Computed values

| Formula | System | Method | Remark | d(N–P_surf) [angstrom] | Minimum N–In bond distance to the substrate [angstrom] | Largest N(adsorbate)–In(surface) bond distance [angstrom] | Height above the topmost non-hydrogen atom of the adsorbate-free surface [angstrom] |
|---|---|---|---|---|---|---|---|
| bare (110) face of InP | N atom (bonded to P and 3 In of the surface) of reacted NF3 (split into N (on In and P), 2 × F (on P) and F (on In)), coverage = 0.68/nm2 | r2SCAN+rVV10 | other products may be lower | 1.66 | 2.23 | 2.43 | -0.7 |